First-principles data

[mBEEF] USi3 [Pm-3m], Hf substituting for U, 25% Hf: density of states within about 0.4 eV of the Fermi level = 0.670 states/eV per atom
[vdW-DF-cx] Ca2IrRhGe4 [Amm2, no. 38]: density of states within about 0.4 eV of the Fermi level = 0.429 states/eV per atom
[PBEsol] YNiAl4 [P21/m], neutral Y vacancy, 24-atom cell: density of states within about 0.4 eV of the Fermi level = 0.344 states/eV per atom
[HSE06] C2SiGe5 [Pm]: density of states within about 0.4 eV of the Fermi level = 0.025 states/eV per atom
[vdW-DF-C09] Ba2Mg3In4Al [C222, no. 21]: density of states within about 0.4 eV of the Fermi level = 0.454 states/eV per atom
[LDA] TiNiSnS3, nanosheet: density of states within about 0.4 eV of the Fermi level = 0.368 states/eV per atom
[GFN1-xTB (tight binding)] NbMoS2Se2 [Pm, no. 6], neutral V_S (site 3 of 4), supercell of 24 atoms (remark: doubtful: it relaxed to a cell whose proportions differ from the given one's by over 8%): density of states within about 0.4 eV of the Fermi level = 0.668 states/eV per atom
[vdW-DF3-opt2] Ni3Si [Pm-3m, no. 221], Pt_Si, 1 out of 8: density of states within about 0.4 eV of the Fermi level = 0.919 states/eV per atom